Simulation summary

r²SCAN run on Ag₃In₃Zn [R3̄, rhombohedral] finished: mass per unit volume = 8.11 g/cc, E_hull (compound itself excluded from the hull) = 49 meV atom⁻¹, cohesive energy = 2.48 eV atom⁻¹, Fermi-level density of states = 0.23 per eV per atom
PBEsol run on CCr₃Mo₃ [Fd3̄m, cubic] finished: mass per unit volume = 8.84 g/cc, E_hull (compound itself excluded from the hull) = 57 meV atom⁻¹, Fermi-level density of states = 1.12 per eV per atom
r²SCAN+rVV10 run on LaZn₅ [P6/mmm, hexagonal] finished: mass per unit volume = 7.33 g/cc, E_hull (compound itself excluded from the hull) = -2 meV atom⁻¹, cohesive energy = 2.45 eV atom⁻¹, Fermi-level density of states = 0.34 per eV per atom
r²SCAN run on Cu2HgSnSeS3 [Cm] finished: mass per unit volume = 5.83 g/cc, E_hull (compound itself excluded from the hull) = 26 meV atom⁻¹, cohesive energy = 3.23 eV atom⁻¹
r²SCAN+rVV10 run on CdCsDySe₃ [Cmcm, orthorhombic] finished: mass per unit volume = 5.77 g/cc, E_hull (compound itself excluded from the hull) = -6 meV atom⁻¹ [lab value: density 5.755 g/cm³ (orthorhombic, 153 K, X-ray density)]
r²SCAN run on CrO₆TaTi [P4₂nm, tetragonal] finished: mass per unit volume = 6.50 g/cc, E_hull (compound itself excluded from the hull) = 1 meV atom⁻¹, cohesive energy = 6.68 eV atom⁻¹
r²SCAN run on AlNbRh₂ [Fm3̄m, cubic] finished: mass per unit volume = 9.05 g/cc, E_hull (compound itself excluded from the hull) = 139 meV atom⁻¹, cohesive energy = 5.92 eV atom⁻¹, Fermi-level density of states = 0.93 per eV per atom
r²SCAN run on K₂Te₃Th [C2/m, monoclinic] finished: mass per unit volume = 4.86 g/cc, E_hull (compound itself excluded from the hull) = -178 meV atom⁻¹, cohesive energy = 3.91 eV atom⁻¹
r²SCAN run on CaSnSr [Pnma, orthorhombic] finished: mass per unit volume = 3.90 g/cc, E_hull (compound itself excluded from the hull) = -36 meV atom⁻¹, cohesive energy = 3.19 eV atom⁻¹
r²SCAN run on Al₁₅C₈Re [P3m1, trigonal] finished: mass per unit volume = 3.64 g/cc, E_hull (compound itself excluded from the hull) = 313 meV atom⁻¹, cohesive energy = 5.02 eV atom⁻¹, Fermi-level density of states = 0.17 per eV per atom
r²SCAN+rVV10 run on C2SO4F4 [P21/c] finished: mass per unit volume = 2.33 g/cc, E_hull (compound itself excluded from the hull) = 171 meV atom⁻¹, cohesive energy = 4.50 eV atom⁻¹
r²SCAN+rVV10 run on As₃SbSe₆ [P2₁/m, monoclinic] finished: mass per unit volume = 5.31 g/cc, E_hull (compound itself excluded from the hull) = 27 meV atom⁻¹, cohesive energy = 2.97 eV atom⁻¹
r²SCAN run on GaLa₂Ni₄Si₃ [P4̄m2, tetragonal] finished: mass per unit volume = 6.77 g/cc, E_hull (compound itself excluded from the hull) = 14 meV atom⁻¹, cohesive energy = 5.05 eV atom⁻¹, Fermi-level density of states = 0.67 per eV per atom
r²SCAN run on Rb16K7SrRh8Cl48 [Cm] finished: mass per unit volume = 2.70 g/cc, E_hull (compound itself excluded from the hull) = 28 meV atom⁻¹, cohesive energy = 3.31 eV atom⁻¹
r²SCAN+rVV10 run on Ca2MgSi2O7 [P-421m] finished: mass per unit volume = 3.00 g/cc, E_hull (compound itself excluded from the hull) = 24 meV atom⁻¹, cohesive energy = 6.25 eV atom⁻¹ [lab value: density 2.938 g/cm³ (akermanite, tetragonal, 298 K)]
r²SCAN+rVV10 run on NaMgSb [P4/nmm] finished: mass per unit volume = 3.46 g/cc, E_hull (compound itself excluded from the hull) = -122 meV atom⁻¹, cohesive energy = 2.56 eV atom⁻¹
r²SCAN run on La3AgSn3 [C2/m] finished: mass per unit volume = 7.02 g/cc, E_hull (compound itself excluded from the hull) = 27 meV atom⁻¹, cohesive energy = 4.30 eV atom⁻¹, Fermi-level density of states = 0.46 per eV per atom
r²SCAN run on PtSiTh [I4₁md, tetragonal] finished: mass per unit volume = 11.80 g/cc, E_hull (compound itself excluded from the hull) = -59 meV atom⁻¹, cohesive energy = 6.69 eV atom⁻¹, Fermi-level density of states = 0.71 per eV per atom
r²SCAN run on HfMgN₂ [I4₁/amd, tetragonal] finished: mass per unit volume = 8.59 g/cc, E_hull (compound itself excluded from the hull) = -158 meV atom⁻¹, cohesive energy = 6.09 eV atom⁻¹
r²SCAN run on Ni₂₅Si₉ [P3, trigonal], NSP calculation finished: mass per unit volume = 7.90 g/cc, cohesive energy = 5.10 eV atom⁻¹, Fermi-level density of states = 0.524 per eV per atom
r²SCAN run on Bi3Ta13O36 [P1] finished: mass per unit volume = 8.89 g/cc, cohesive energy = 6.87 eV atom⁻¹
r²SCAN run on Fe3C [P6322] finished: mass per unit volume = 7.33 g/cc, E_hull (compound itself excluded from the hull) = 149 meV atom⁻¹, cohesive energy = 5.25 eV atom⁻¹, Fermi-level density of states = 0.57 per eV per atom [lab value: Fe3C (orthorhombic, Pnma): density 7.73 g/cm³]
r²SCAN run on IrMgNd₄ [F4̄3m, cubic] finished: mass per unit volume = 7.44 g/cc, E_hull (compound itself excluded from the hull) = -15 meV atom⁻¹, Fermi-level density of states = 0.73 per eV per atom
r²SCAN run on K₂O₉Ta₅ [P4/mmm, tetragonal] finished: mass per unit volume = 9.13 g/cc, E_hull (compound itself excluded from the hull) = 21 meV atom⁻¹, cohesive energy = 6.83 eV atom⁻¹, Fermi-level density of states = 0.18 per eV per atom
OFR2 run on Ta2N3 [P21/m] finished: mass per unit volume = 13.49 g/cc, Fermi-level density of states = 0.26 per eV per atom
r²SCAN run on NdLu2Ni9 [R-3m] finished: mass per unit volume = 10.14 g/cc, E_hull (compound itself excluded from the hull) = -14 meV atom⁻¹, Fermi-level density of states = 0.74 per eV per atom
r²SCAN+U run on Cu₂O₅Sc₂ [Pna2₁, orthorhombic] finished: mass per unit volume = 4.89 g/cc, E_hull (compound itself excluded from the hull) = 27 meV atom⁻¹
r²SCAN+rVV10 run on Ba₄Rh [Cmmm, orthorhombic] finished: mass per unit volume = 4.28 g/cc, E_hull (compound itself excluded from the hull) = 5 meV atom⁻¹, cohesive energy = 3.12 eV atom⁻¹, Fermi-level density of states = 0.76 per eV per atom
r²SCAN+rVV10 run on VAs [P63/mmc] finished: mass per unit volume = 6.47 g/cc, cohesive energy = 4.67 eV atom⁻¹, Fermi-level density of states = 0.311 per eV per atom [lab value: VAs (Pnma): density 6.28 g/cm³]
r²SCAN run on P₃Sc₄Te [P6₃/mmc, hexagonal] finished: mass per unit volume = 4.10 g/cc, E_hull (compound itself excluded from the hull) = 1 meV atom⁻¹, cohesive energy = 5.23 eV atom⁻¹, Fermi-level density of states = 0.20 per eV per atom
r²SCAN run on BaCuSi [P2₁3, cubic] finished: mass per unit volume = 5.25 g/cc, E_hull (compound itself excluded from the hull) = 21 meV atom⁻¹, cohesive energy = 3.89 eV atom⁻¹, Fermi-level density of states = 0.45 per eV per atom
r²SCAN run on Ag₇F₄₈InK₂₄ [P1̄, triclinic] finished: mass per unit volume = 3.41 g/cc, E_hull (compound itself excluded from the hull) = -3 meV atom⁻¹, cohesive energy = 3.50 eV atom⁻¹